HSE06 predicts that Ba₂AgO₂Br [R-3m] has a calculated band-gap energy of 4.0 eV. r2SCAN+rVV10 predicts that Li₂RhPb [F-43m] has a net magnetization of 0.0 μ_B/atom. HSE06 gives NaLuS₂ [R-3m] a net magnetization of 0.0 μ_B/atom. r2SCAN+rVV10 predicts that the (105) surface of ThCr2Si2-type SrCo2Si2 [I4/mmm] (no spin) has an E_surf of 1.6 J/m^2. r2SCAN+rVV10 gives the (10-11) surface of AlB2-type VB2 [P6/mmm] an E_surf of 2.5 J/m^2. r2SCAN+rVV10 gives the (2 1 1) face of Heusler Cu₂ZrAl [Fm-3m] an E_surf of 2.1 J/m^2. r2SCAN predicts that Ca₂MgIr₂ [Immm] has an enthalpy of formation of -0.4 eV per atom. PBEsol predicts that Cu26Pb [Fm-3m] has a shear elastic modulus of 43 GPa and a Young's modulus of elasticity of 118 GPa. r2SCAN gives CeMg2Ge2 [P4/mmm] a crystal density of 5.09 g/cc, a formation energy ΔEcp relative to the most competing phases of 30 meV atom⁻¹, an atomization energy per atom of 3.60 eV per atom and a total DOS at the Fermi energy of 0.55 per eV per atom. r2SCAN predicts that Ca₁₅MnS₁₆ [Im-3m] has a bulk modulus of 63 GPa. r2SCAN predicts that Ca₁₅PdS₁₆ [Im-3m] has a calculated band-gap energy of 1.0 eV. band alignment in DD-RSH-CAM (as a correction to r2SCAN) predicts that the (10-10) face of InGa₁₅N₁₆ [P3m1] (against: water) has a height of the DD-RSH-CAM conduction band edge above the water reduction level at pH 7 of 0.88 eV, a DD-RSH-CAM band-edge overpotential available for oxygen evolution at pH 7 of 1.27 eV and a lower of the DD-RSH-CAM driving forces for HER and OER at pH 7 of 0.88 eV. PET-OMat, on slabs that it relaxed and DFT didn't predicts that KTlO₂ [R-3m] (face: (0 0 1)) has a mean surface energy γ of the equilibrium morphology, with slab geometries optimised by an ML potential alone of 0.28 J/m^2, an A_hkl/A_total of the dominant {hkl} form in the Wulff construction (MLIP-only slab relaxation) of 100 %, a flatness of the Wulff polyhedron from surface slabs optimised solely by an ML potential of 1, a Wulff shape elongation (slabs relaxed with an MLIP only) of 1.08, a Wulff shape sphericity from slabs relaxed only with a machine-learned potential of 0.80 and a {001} area fraction of the Wulff shape (slabs relaxed by MLIP only) of 0.0 %. r2SCAN predicts that CeMg₂Ga₂ [P4/mmm] has an average volume per atom of 22 Å3/atom. r2SCAN gives the (0 0 1) face of Lu₂Ir₂Al [Immm] an E_surf of 1.4 J/m^2. PBEsol predicts that Na₇Lu₈PdS₁₆ [R3m] has an enthalpy of formation of -1.8 eV per atom. r2SCAN gives Zn16S15I [I-43m] (no spin) a crystal density of 4.21 g/cc, an atomization energy per atom of 3.04 eV per atom and a total DOS at the Fermi energy of 0.102 per eV per atom. r2SCAN gives Tl₂WO₄ [P-3m1] an enthalpy of formation of -1.8 eV per atom. In the lab, Tl2WO4 (phase not stated) shows a formation enthalpy of -1159 kJ/mol, or -1.716 eV/atom (298 K). r2SCAN gives the (2 1 1) face of FeSi₃₁ [I-43m] (alternative slab cut, spin polarization off) (remark: may be polar) an E_surf of 1.4 J/m^2. r2SCAN+rVV10 gives the (001) surface of SrCo2Ge2 [I4/mmm] (another cut) an E_surf of 1.3 J/m^2. r2SCAN gives ScAu₂Ga [Fm-3m] a calculated band-gap energy of 0.0 eV. r2SCAN predicts that Zn₁₆S₁₅F [I-43m] has a net magnetization of 0.0 μ_B/atom. r2SCAN predicts that AcMg₂Ga₂ [P4/mmm] has an average volume per atom of 24 Å3/atom. r2SCAN+rVV10 gives the (10-11) face of hexagonal ReB₂ an E_surf of 4.3 J/m^2. r2SCAN predicts that zinc-blende GaAs [F-43m] has a net magnetization of 0.0 μ_B/atom. r2SCAN+rVV10 predicts that the (1 1 2) face of Zn₃Al [I4/mmm] has an E_surf of 0.8 J/m^2. r2SCAN+rVV10 predicts that CaCo2Ge2 [I4/mmm] has an average volume per atom of 16 Å3/atom. r2SCAN+rVV10 gives the (1 1 0) face of L21 Cu₂HfAl an E_surf of 2.2 J/m^2. r2SCAN+rVV10 predicts that SrIr₂Si₂ [I4/mmm] has an average volume per atom of 18 Å3/atom. r2SCAN gives the (1 1 0) face of Zn₁₆S₁₅Cl [I-43m] (alternative termination) an E_surf of 0.5 J/m^2. LDA predicts that the (1 0 1) face of Sc₂Au [Pnma] has a work function φ of 3.8 eV. r2SCAN+rVV10 predicts that the (0001) surface of Sr2AuO2Br [R-3m] has an E_surf of 0.6 J/m^2.